Calculated properties

Task: estimate the scalar-relativistic MP2 result for a pair of neutral Ne and Ge atoms in vacuum (ΔE = E_pair − ΣE_atom, lowest electronic state identified) (remark: not checked against measurements).
Answer: interaction energy at a separation of 1.8 Å 1.652 eV, interaction energy at a separation of 2 Å 0.787 eV, interaction energy at a separation of 2.2 Å 0.364 eV, interaction energy at a separation of 2.4 Å 0.157 eV and interaction energy at a separation of 2.6 Å 0.059 eV

Task: estimate the scalar-relativistic r²SCAN result for an isolated pair of neutral Se and Re atoms (lowest electronic state found, relative to the separate atoms) (remark: not checked against measurements; lacks spin-orbit coupling, which matters here).
Answer: interaction energy at a separation of 1.6 Å 9.158 eV, interaction energy at a separation of 1.8 Å 0.696 eV, interaction energy at a separation of 2 Å -2.784 eV and interaction energy at a separation of 2.2 Å -3.806 eV

Task: estimate the scalar-relativistic Hartree-Fock result for a pair of neutral B and Na atoms in vacuum (ΔE = E_pair − ΣE_atom, lowest electronic state identified) (remark: not checked against measurements).
Answer: interaction energy at a separation of 2 Å 0.452 eV and interaction energy at a separation of 2.2 Å -0.102 eV

Task: estimate the scalar-relativistic PBE0 result for an isolated pair of neutral Ru and Pd atoms (lowest electronic state found, relative to the separate atoms) (remark: not checked against measurements).
Answer: interaction energy at a separation of 0.35 Å 8097.7 eV, interaction energy at a separation of 0.4 Å 5550.8 eV, interaction energy at a separation of 0.45 Å 3943.7 eV, interaction energy at a separation of 0.5 Å 2900.6 eV, interaction energy at a separation of 0.6 Å 1655.4 eV and interaction energy at a separation of 0.7 Å 961.7 eV

Task: estimate the scalar-relativistic Hartree-Fock result for a pair of neutral Si and Co atoms in vacuum (ΔE = E_pair − ΣE_atom, lowest electronic state identified) (remark: not checked against measurements).
Answer: interaction energy at a separation of 1.1 Å 38.25 eV, interaction energy at a separation of 1.2 Å 25.46 eV, interaction energy at a separation of 1.3 Å 17.32 eV, interaction energy at a separation of 1.4 Å 11.97 eV, interaction energy at a separation of 1.5 Å 8.416 eV and interaction energy at a separation of 1.6 Å 5.585 eV

Q: What does scalar-relativistic PBE0 give for an isolated pair of neutral Ga and I atoms (lowest electronic state found, relative to the separate atoms) (remark: not checked against measurements)?
A: The interaction energy at a separation of 2.2 Å is -2.833 eV.

Task: estimate the scalar-relativistic CCSD(T) result for a pair of neutral K and Au atoms in vacuum (ΔE = E_pair − ΣE_atom, lowest electronic state identified) (remark: not checked against measurements).
Answer: interaction energy at a separation of 0.4 Å 4013.7 eV, interaction energy at a separation of 0.45 Å 2839.0 eV, interaction energy at a separation of 0.6 Å 1159.8 eV, interaction energy at a separation of 0.7 Å 680.2 eV, interaction energy at a separation of 0.8 Å 404.2 eV and interaction energy at a separation of 0.9 Å 247.0 eV

Task: estimate the scalar-relativistic CCSD(T) result for an isolated pair of neutral Cu and Rb atoms (lowest electronic state found, relative to the separate atoms) (remark: not checked against measurements).
Answer: interaction energy at a separation of 1.4 Å 18.59 eV, interaction energy at a separation of 1.5 Å 11.87 eV, interaction energy at a separation of 1.6 Å 7.523 eV, interaction energy at a separation of 1.8 Å 2.846 eV, interaction energy at a separation of 2 Å 0.724 eV and interaction energy at a separation of 2.2 Å -0.373 eV

Task: estimate the scalar-relativistic PBE0 result for an isolated pair of neutral He and Sb atoms (lowest electronic state found, relative to the separate atoms) (remark: not checked against measurements).
Answer: interaction energy at a separation of 1.4 Å 5.027 eV, interaction energy at a separation of 1.5 Å 3.747 eV, interaction energy at a separation of 1.6 Å 2.935 eV, interaction energy at a separation of 1.8 Å 2.085 eV, interaction energy at a separation of 2 Å 1.380 eV and interaction energy at a separation of 2.2 Å 0.789 eV

Task: estimate the scalar-relativistic PBE0 result for a pair of neutral Br and Cd atoms in vacuum (ΔE = E_pair − ΣE_atom, lowest electronic state identified) (remark: not checked against measurements).
Answer: interaction energy at a separation of 2.2 Å -1.188 eV and interaction energy at a separation of 2.4 Å -1.695 eV

Q: What does scalar-relativistic MP2 give for a pair of neutral Sr and Te atoms in vacuum (ΔE = E_pair − ΣE_atom, lowest electronic state identified) (remark: not checked against measurements)?
A: The interaction energy at a separation of 0.9 Å is 381.1 eV, the interaction energy at a separation of 1 Å is 251.1 eV, the interaction energy at a separation of 1.1 Å is 171.1 eV, the interaction energy at a separation of 1.2 Å is 118.7 eV, the interaction energy at a separation of 1.3 Å is 82.64 eV and the interaction energy at a separation of 1.4 Å is 57.40 eV.

Task: estimate the scalar-relativistic ωB97M-V result for an isolated pair of neutral Li and Te atoms (lowest electronic state found, relative to the separate atoms) (remark: not checked against measurements).
Answer: interaction energy at a separation of 0.35 Å 911.6 eV, interaction energy at a separation of 0.4 Å 654.6 eV, interaction energy at a separation of 0.45 Å 487.2 eV, interaction energy at a separation of 0.5 Å 372.2 eV, interaction energy at a separation of 0.6 Å 224.5 eV and interaction energy at a separation of 0.7 Å 137.1 eV

Task: estimate the scalar-relativistic ωB97M-V result for an isolated pair of neutral Tc and Bi atoms (lowest electronic state found, relative to the separate atoms) (remark: not checked against measurements; lacks spin-orbit coupling, which matters here).
Answer: interaction energy at a separation of 2 Å 2.474 eV, interaction energy at a separation of 2.2 Å -0.430 eV and interaction energy at a separation of 2.4 Å -1.457 eV

Q: What does scalar-relativistic CCSD(T) give for a pair of neutral He and Rh atoms in vacuum (ΔE = E_pair − ΣE_atom, lowest electronic state identified) (remark: not checked against measurements; less sure, as one determinant describes the pair poorly)?
A: The interaction energy at a separation of 1.3 Å is 2.969 eV.

Q: What does scalar-relativistic PBE0 give for an isolated pair of neutral Ga and Hg atoms (lowest electronic state found, relative to the separate atoms) (remark: not checked against measurements)?
A: The interaction energy at a separation of 1.4 Å is 34.66 eV, the interaction energy at a separation of 1.5 Å is 22.39 eV, the interaction energy at a separation of 1.6 Å is 14.45 eV, the interaction energy at a separation of 1.8 Å is 5.897 eV, the interaction energy at a separation of 2 Å is 2.222 eV and the interaction energy at a separation of 2.2 Å is 0.654 eV.

Task: estimate the scalar-relativistic CCSD(T) result for a pair of neutral Cl and Cs atoms in vacuum (ΔE = E_pair − ΣE_atom, lowest electronic state identified) (remark: not checked against measurements).
Answer: interaction energy at a separation of 0.4 Å 3020.3 eV, interaction energy at a separation of 0.45 Å 2203.1 eV, interaction energy at a separation of 0.5 Å 1657.7 eV, interaction energy at a separation of 0.6 Å 973.4 eV, interaction energy at a separation of 0.7 Å 591.1 eV and interaction energy at a separation of 0.8 Å 384.2 eV

Q: What does scalar-relativistic PBE0 give for an isolated pair of neutral Br and Pb atoms (lowest electronic state found, relative to the separate atoms) (remark: not checked against measurements; lacks spin-orbit coupling, which matters here)?
A: The interaction energy at a separation of 1.1 Å is 162.8 eV, the interaction energy at a separation of 1.2 Å is 106.5 eV, the interaction energy at a separation of 1.3 Å is 70.46 eV, the interaction energy at a separation of 1.4 Å is 46.65 eV, the interaction energy at a separation of 1.5 Å is 30.56 eV and the interaction energy at a separation of 1.6 Å is 19.54 eV.

Task: estimate the scalar-relativistic LDA result for a pair of neutral C and Ge atoms in vacuum (ΔE = E_pair − ΣE_atom, lowest electronic state identified) (remark: not checked against measurements).
Answer: interaction energy at a separation of 0.125 Å 9186.5 eV, interaction energy at a separation of 0.15 Å 6623.0 eV, interaction energy at a separation of 0.2 Å 3755.2 eV, interaction energy at a separation of 0.25 Å 2340.8 eV, interaction energy at a separation of 0.3 Å 1574.4 eV and interaction energy at a separation of 0.35 Å 1108.3 eV

Task: estimate the scalar-relativistic PBE0 result for a pair of neutral S and Bi atoms in vacuum (ΔE = E_pair − ΣE_atom, lowest electronic state identified) (remark: not checked against measurements; lacks spin-orbit coupling, which matters here).
Answer: interaction energy at a separation of 1.6 Å 11.42 eV, interaction energy at a separation of 1.8 Å 2.062 eV, interaction energy at a separation of 2 Å -1.864 eV and interaction energy at a separation of 2.2 Å -3.113 eV

Q: What does scalar-relativistic LDA give for an isolated pair of neutral Y and Lu atoms (lowest electronic state found, relative to the separate atoms) (remark: not checked against measurements)?
A: The interaction energy at a separation of 0.8 Å is 560.5 eV, the interaction energy at a separation of 0.9 Å is 343.7 eV, the interaction energy at a separation of 1 Å is 213.5 eV, the interaction energy at a separation of 1.1 Å is 134.9 eV, the interaction energy at a separation of 1.2 Å is 87.07 eV and the interaction energy at a separation of 1.3 Å is 56.11 eV.

Q: What does scalar-relativistic Hartree-Fock give for a pair of neutral Sn and Hg atoms in vacuum (ΔE = E_pair − ΣE_atom, lowest electronic state identified) (remark: not checked against measurements)?
A: The interaction energy at a separation of 1.5 Å is 41.53 eV, the interaction energy at a separation of 1.6 Å is 27.46 eV, the interaction energy at a separation of 1.8 Å is 12.10 eV, the interaction energy at a separation of 2 Å is 5.320 eV, the interaction energy at a separation of 2.2 Å is 2.279 eV and the interaction energy at a separation of 2.4 Å is 0.910 eV.

Q: What does scalar-relativistic ωB97M-V give for a pair of neutral Br and Hf atoms in vacuum (ΔE = E_pair − ΣE_atom, lowest electronic state identified) (remark: not checked against measurements)?
A: The interaction energy at a separation of 0.35 Å is 8637.6 eV, the interaction energy at a separation of 0.4 Å is 5874.7 eV, the interaction energy at a separation of 0.45 Å is 4135.8 eV, the interaction energy at a separation of 0.5 Å is 2977.0 eV, the interaction energy at a separation of 0.6 Å is 1565.0 eV and the interaction energy at a separation of 0.7 Å is 868.1 eV.

Task: estimate the scalar-relativistic r²SCAN result for an isolated pair of neutral Co and Mo atoms (lowest electronic state found, relative to the separate atoms) (remark: not checked against measurements).
Answer: interaction energy at a separation of 0.6 Å 995.3 eV, interaction energy at a separation of 0.7 Å 533.7 eV and interaction energy at a separation of 0.8 Å 296.4 eV

Task: estimate the scalar-relativistic r²SCAN result for a pair of neutral Mg and I atoms in vacuum (ΔE = E_pair − ΣE_atom, lowest electronic state identified) (remark: not checked against measurements).
Answer: interaction energy at a separation of 0.2 Å 11143.3 eV, interaction energy at a separation of 0.25 Å 6876.7 eV, interaction energy at a separation of 0.3 Å 4581.3 eV, interaction energy at a separation of 0.35 Å 3192.4 eV, interaction energy at a separation of 0.4 Å 2260.8 eV and interaction energy at a separation of 0.45 Å 1635.7 eV